First-principles data

Task: estimate the HSE06 hybrid DFT result for Ga on Zn's site in ZnTe (F-43m) (charge +1).
Answer: diagonal element of the isotropic on-site force-constant matrix of Ga 7.7 eV/Å²